Relaxed structures from a DFT study of Mg on Ga's site next to O on As's site in GaAs (F-43m)

They can include metastable forms, forms that only their symmetry keeps from distorting, and reference structures, such as a clean host or a free molecule. Many lattices were held, and may come from another functional. Learned potentials proposed many of the starting structures, and made any amorphous part.

A supercell with the defect (107 As, 107 Ga, 1 Mg and 1 O atoms), relaxed in r2SCAN:
216
Lattice="0 0 -17.0037 17.0042 0 0 0 -17.0043 0" pbc="T T T"
Ga 5.697 -16.979 -16.979
Ga 11.341 -17 -16.999
Ga 8.513 -14.162 -17.001
Ga 5.678 -11.326 -16.999
Ga 2.837 -8.507 -16.999
Ga 0.033 -5.658 -16.999
Ga 11.33 -5.668 -17.001
Ga 5.636 -5.629 -17.001
Ga 2.838 -14.158 -16.936
Ga 14.152 -2.795 -16.947
As 1.422 -4.121 -15.69
As 15.658 -1.405 -15.666
As 1.429 -15.602 -15.605
As 7.108 -15.569 -15.569
As 12.77 -15.592 -15.592
As 15.596 -12.769 -15.592
As 4.274 -12.726 -15.574
As 9.93 -12.748 -15.585
As 1.417 -9.92 -15.586
As 7.088 -9.908 -15.585
As 12.762 -9.917 -15.588
As 4.243 -7.07 -15.593
As 9.916 -7.084 -15.587
As 15.597 -7.071 -15.591
As 12.743 -4.259 -15.585
As 7.08 -4.24 -15.589
As 4.24 -1.366 -15.593
As 9.921 -1.415 -15.585
Ga 8.513 -17.002 -14.161
Ga 2.837 -16.936 -14.159
Ga 0.033 -14.197 -14.196
Ga 5.675 -14.158 -14.158
Ga 11.353 -14.175 -14.174
Ga 2.837 -11.332 -14.162
Ga 8.508 -11.332 -14.169
Ga 14.183 -11.347 -14.179
Ga 0.007 -8.495 -14.173
Ga 5.665 -8.491 -14.17
Ga 11.34 -8.504 -14.173
Ga 8.498 -5.663 -14.172
Ga 14.173 -5.663 -14.167
Ga 2.826 -5.591 -14.238
Ga 5.649 -2.821 -14.188
Ga 11.34 -2.83 -14.165
Ga 16.961 -2.816 -14.191
Ga 14.227 -0.027 -14.226
As 15.596 -15.592 -12.769
As 1.418 -12.756 -12.756
As 12.761 -12.754 -12.754
As 4.251 -9.909 -12.75
As 9.922 -9.917 -12.752
As 15.593 -9.919 -12.758
As 7.083 -7.08 -12.753
As 12.754 -7.086 -12.756
As 1.426 -7.044 -12.791
As 15.594 -4.254 -12.751
As 4.244 -4.237 -12.762
As 9.916 -4.248 -12.754
As 1.417 -1.409 -12.774
As 7.077 -1.412 -12.76
As 12.775 -1.408 -12.774
As 4.274 -15.574 -12.728
As 9.929 -15.585 -12.748
As 7.093 -12.745 -12.745
Ga 2.832 -8.481 -11.351
Ga 0.007 0 -11.35
Ga 5.677 -17 -11.325
Ga 2.837 -14.163 -11.332
Ga 8.507 -14.17 -11.331
Ga 14.183 -14.18 -11.347
Ga 0.007 -11.34 -11.34
Ga 5.668 -11.331 -11.331
Ga 11.341 -11.339 -11.339
Ga 8.502 -8.501 -11.337
Ga 14.172 -8.507 -11.342
Ga 0.001 -5.669 -11.342
Ga 5.66 -5.661 -11.343
Ga 11.334 -5.669 -11.342
Ga 2.822 -2.816 -11.349
Ga 8.495 -2.831 -11.341
Ga 14.173 -2.831 -11.347
Ga 11.352 -0.004 -11.342
As 1.417 -15.586 -9.92
As 7.087 -15.585 -9.908
As 12.762 -15.588 -9.918
As 4.251 -12.751 -9.91
As 9.922 -12.752 -9.917
As 15.593 -12.757 -9.92
As 1.423 -9.92 -9.92
As 7.086 -9.917 -9.917
As 12.755 -9.921 -9.921
As 4.249 -7.079 -9.919
As 9.918 -7.084 -9.921
As 15.59 -7.089 -9.924
As 1.418 -4.248 -9.925
As 7.078 -4.247 -9.921
As 12.753 -4.25 -9.928
As 4.249 -1.416 -9.921
As 9.914 -1.413 -9.921
As 15.59 -1.415 -9.925
Ga 2.836 -17 -8.506
Ga 0.006 -14.173 -8.495
Ga 5.665 -14.17 -8.49
Ga 11.339 -14.174 -8.503
Ga 2.832 -11.352 -8.48
Ga 8.502 -11.338 -8.5
Ga 14.172 -11.343 -8.507
Ga 5.664 -8.503 -8.503
Ga 11.334 -8.506 -8.506
Ga 17 -8.511 -8.51
Ga 2.831 -5.66 -8.505
Ga 8.496 -5.668 -8.507
Ga 14.163 -5.675 -8.515
Ga 5.664 -2.828 -8.5
Ga 11.331 -2.839 -8.514
Ga 17.002 -2.834 -8.513
Ga 8.492 0 -8.489
Ga 14.183 0 -8.501
As 4.243 -15.593 -7.07
As 9.916 -15.587 -7.084
As 15.596 -15.59 -7.072
As 7.083 -12.753 -7.08
As 12.754 -12.756 -7.086
As 4.249 -9.919 -7.079
As 9.918 -9.921 -7.084
As 15.59 -9.925 -7.089
As 1.42 -7.093 -7.093
As 7.082 -7.086 -7.086
As 12.751 -7.088 -7.088
As 9.915 -4.251 -7.09
As 15.582 -4.253 -7.096
As 4.25 -4.249 -7.08
As 1.415 -1.417 -7.091
As 7.061 -1.414 -7.061
As 12.744 -1.412 -7.095
As 1.426 -12.791 -7.044
Ga 0.032 -16.998 -5.657
Ga 11.33 -17.001 -5.667
Ga 8.498 -14.173 -5.663
Ga 14.173 -14.167 -5.662
Ga 0.002 -11.343 -5.669
Ga 5.661 -11.344 -5.661
Ga 11.334 -11.342 -5.668
Ga 2.831 -8.505 -5.66
Ga 8.497 -8.508 -5.667
Ga 14.164 -8.516 -5.675
Ga 5.67 -5.667 -5.667
Ga 11.326 -5.676 -5.676
Ga 16.98 -5.698 -5.698
Ga 14.14 -2.853 -5.694
Ga 2.84 -2.812 -5.68
Ga 8.503 -2.831 -5.671
Ga 5.635 -17.002 -5.628
Ga 2.827 -14.239 -5.591
As 12.744 -15.585 -4.259
As 15.595 -12.752 -4.254
As 9.916 -7.09 -4.251
As 15.582 -7.096 -4.254
As 1.44 -4.28 -4.279
As 7.097 -4.257 -4.257
As 12.739 -4.254 -4.255
As 9.917 -1.416 -4.251
As 15.541 -1.376 -4.271
As 7.08 -15.589 -4.241
As 4.244 -12.762 -4.238
As 9.916 -12.755 -4.248
As 1.418 -9.924 -4.249
As 7.079 -9.921 -4.247
As 12.754 -9.928 -4.25
As 4.25 -7.08 -4.249
As 4.211 -1.435 -4.186
As 1.425 -15.691 -4.122
Ga 16.737 -3.087 -3.09
Ga 14.141 -5.693 -2.853
Ga 14.153 -16.947 -2.792
Ga 5.649 -14.189 -2.822
Ga 11.341 -14.166 -2.83
Ga 16.963 -14.193 -2.816
Ga 2.823 -11.349 -2.817
Ga 8.496 -11.342 -2.831
Ga 14.173 -11.349 -2.831
Ga -0.002 -8.514 -2.834
Ga 5.665 -8.501 -2.828
Ga 11.332 -8.514 -2.838
Ga 2.841 -5.681 -2.811
Ga 8.503 -5.672 -2.831
Ga 5.694 -2.844 -2.844
Ga 11.332 -2.828 -2.828
Ga 8.505 0 -2.827
Ga 2.804 -0.165 -2.596
As 15.66 -15.664 -1.402
As 4.241 -15.593 -1.367
As 9.921 -15.585 -1.415
As 1.418 -12.773 -1.411
As 7.078 -12.76 -1.413
As 12.776 -12.774 -1.408
As 4.25 -9.92 -1.416
As 9.915 -9.921 -1.413
As 15.59 -9.925 -1.415
As 1.415 -7.092 -1.417
As 7.062 -7.062 -1.414
As 12.745 -7.094 -1.413
As 9.917 -4.251 -1.417
As 15.543 -4.269 -1.378
As 4.213 -4.187 -1.435
As 7.085 -1.413 -1.413
As 12.75 -1.416 -1.416
O 1.856 -1.273 -1.269
Mg 0.411 -0.291 -0.287
Ga 2.805 -2.598 -0.164
Ga 14.227 -14.227 -0.025
Ga 0.008 -11.351 -0.001
Ga 11.354 -11.342 -0.003
Ga 8.493 -8.49 0
Ga 14.184 -8.501 0
Ga 8.505 -2.828 0.001
